Calculated properties

bare Ru(0001) versus β-Si3N4(0001) with 6.0 OH and 6.0 NH per nm², initial uptake of tricarbonyl(trimethylenemethane)ruthenium after the inhibitor acetylacetone (enol) (100 Pa; a layer with a one-molecule gap in each cell wherever it stays), precursor at 10 Pa by transition-state theory on optB88-vdW//r2SCAN+rVV10 (no better than guessing on published processes) (remark: r2SCAN+rVV10 missed its lab check on sticking probabilities; first steps on ideal surfaces, not a film's selectivity; the slab has a lower form; this approach missed its lab check on selectivity; uptake on Ru(0001) is rough; uptake on hydroxylated Si3N4 may be too low) => log10 of the uptake rate on Ru(0001) over that on hydroxylated Si3N4 (150 °C) 12.7